Q: What does TPSS give for the (0001) surface of akimotoite (MgSiO3) [R-3] (4.6 Å film)?
A: The ionization potential (IP) is 4.46 eV.

Q: What does optB88-vdW give for a (110) thin film of CdTe (roughly 14 Å in thickness, outermost Te sites occupied by Se)?
A: The ionization potential (IP) is 5.38 eV.

Q: What does DFT-PBE give for hexagonal-diamond Ge (11-20) (4.0 Å film with H-terminated surfaces)?
A: The ionization potential (IP) is 5.39 eV.

Q: What does PBE0@PBE give for a (001) thin film of SiO2 (roughly 9 Å in thickness, outermost O sites occupied by S)?
A: The ionization potential (IP) is 8.30 eV.

Task: estimate the hybrid DFT (HSE06) result for pyrite-type RuS2 (001) (5.6 Å thick layer).
Answer: ionization potential (IP) 5.69 eV

Q: What does hybrid DFT (HSE06) give for a two-dimensional structure of MnCdCl4 [#12] (1 ML)?
A: The ionization potential (IP) is 7.92 eV.

Task: estimate the PBE+D3(BJ) result for a two-dimensional structure of 1T-HfSe2 (thickness of 2 layers).
Answer: ionization potential (IP) 5.44 eV

Task: estimate the DFT (LDA) result for ordered Ge0.4Si0.6 (001) [#12] (16.0 Å film with H-terminated surfaces).
Answer: ionization potential (IP) 4.84 eV

Q: What does DFT-PBEsol give for the (11-20) surface of TiSiC2 [P63mc] (8.1 Å film)?
A: The ionization potential (IP) is 4.33 eV.

Task: estimate the DFT-PBEsol result for WTiO5 (100) [#31] (7.6 Å thick layer).
Answer: ionization potential (IP) 6.97 eV

Task: estimate the DFT-PBE result for β-Si3N4 (0001) (4.4 Å thick layer).
Answer: ionization potential (IP) 5.84 eV

As measured, MgO (Fm-3m) has an ionisation energy of 9.1 eV (UPS).
Q: What does DFT-PBE give for MgO (001) (6.3 Å thick layer)?
A: The ionization potential (IP) is 5.04 eV.

Q: What does HSE06@PBE give for ordered Mg0.5Zn0.5F2 (100) [#113] (4.7 Å thick layer)?
A: The ionization potential (IP) is 10.86 eV.

Task: estimate the DFT-PBE result for zincblende Si0.5Ge0.5 (110) (21.8 Å film with H-terminated surfaces).
Answer: ionization potential (IP) 4.45 eV

Task: estimate the r2SCAN+D3(BJ) result for a two-dimensional structure of t-SnBaF4 (thickness of 2 layers).
Answer: ionization potential (IP) 5.92 eV

Q: What does PBE0+D3(BJ)-ATM give for InCdScO4 (11-20) [#160] (6.8 Å thick layer)?
A: The ionization potential (IP) is 6.86 eV.

Task: estimate the PBE+D3 result for a two-dimensional structure of ordered MgCl0.5Br1.5 [#10] (thickness of 2 layers).
Answer: ionization potential (IP) 7.31 eV

Task: estimate the hybrid DFT (HSE06) result for NbBiTe4 (110) [#74] (5.7 Å thick layer).
Answer: ionization potential (IP) 4.87 eV

Q: What does HSE03 give for a two-dimensional structure of ordered InTe0.5Se0.5?
A: The ionization potential (IP) is 5.54 eV.

Q: What does HSEsol give for the (11-20) surface of GaAlNP [P3m1] (3.5 Å film)?
A: The ionization potential (IP) is 6.29 eV.

Q: What does DFT-PBE give for a (110) thin film of InP (roughly 8 Å in thickness, outermost P sites occupied by N)?
A: The ionization potential (IP) is 4.83 eV.

Q: What does PBE+D3(BJ) give for Ga3Sb2P (010) [#44] (6.2 Å thick layer)?
A: The ionization potential (IP) is 4.73 eV.

Task: estimate the DFT-PBEsol result for CdSnTe2 (11-20) [#166] (4.4 Å thick layer).
Answer: ionization potential (IP) 4.93 eV

Task: estimate the HSE06@PBE result for a sheet of r-BN [R3m] (1 layer).
Answer: ionization potential (IP) 6.63 eV